{"compound": "the reaction Rh(acac)3* → Rh(CH3C(O)CHC(CH2)O)(acac)2* + H* on Rh(111) precovered with 5.1 H per nm²", "system": "1.57 nm² cell, acac: acetylacetonate", "method": "harmonic transition-state theory on optB88-vdW//rev-vdW-DF2", "remark": "the same calculation in rev-vdW-DF2 missed its lab check on clean surfaces' barriers; any barrier to entering the layer is left out; may be too fast, as any rise to the separated fragments isn't counted", "decadic logarithm of the reactive sticking coefficient at 300 °C in the absence of blocking by the layer": 0.0}
{"compound": "O interstitial in amorphous InGaZnO4", "system": "charge 0, as a peroxide ion, with O bonded to Ga at 2.04 Å, Zn at 2.16 Å, In at 2.27 Å, and O bonded to Ga at 2.06 Å, Ga at 2.15 Å, In at 2.42 Å", "method": "r2SCAN", "remark": "a learned potential made the glass", "oxygen–oxygen bond length [Å]": 1.539, "maximum harmonic wavenumber ν̃_max of the defect atoms, host held fixed [cm^-1]": 806, "mean QTAIM charge of those O atoms [e]": -0.74}